Simulation summary

- bixbyite In2O3 (space group Ia-3), aluminum-zinc pair (AlIn–ZnIn), charge state 0, total spin 1/2, In sites with CN = 6 (avg. In–O 2.18 Å) and CN = 6 (avg. 2.19 Å), point group ≈ C1: r²SCAN on HSE06 geometries (remark: a lower, rearranged state exists) integrated spin density summed over all Al sites -0.01 electrons, integrated spin density summed over all In sites -0.02 electrons, integrated spin density summed over all O sites 1.02 electrons, integrated spin density summed over all Zn sites 0.01 electrons
- alpha-Al2O3 (space group R-3c), hafnium-zinc pair (HfAl–ZnAl), spin-1/2 center with charge -1 and roughly C1 symmetry: r²SCAN on HSE06 geometries integrated spin density summed over all Al sites 0.04 electrons, integrated spin density summed over all Hf sites 0.65 electrons, integrated spin density summed over all O sites 0.30 electrons, integrated spin density summed over all Zn sites 0.01 electrons
- wurtzite AlN (space group P63mc), lithium-lithium pair (LiAl–LiAl), spin-1/2 center with charge -1 and roughly C1 symmetry: PBEsol on HSE06 geometries (remark: the ground state is unsure) integrated spin density summed over all Al sites 0.06 electrons, integrated spin density summed over all Li sites 0.06 electrons, integrated spin density summed over all N sites 0.88 electrons
- m-ZrO2, aluminum-vacancy pair (AlZr–VO), S = 1/2 center of charge +2 and roughly C1 symmetry, on the O site coordinated by 3 Zr at 2.09 Å on average: HSE integrated spin density summed over all Al sites -0.01 electrons, integrated spin density summed over all O sites 1.02 electrons, integrated spin density summed over all Zr sites -0.01 electrons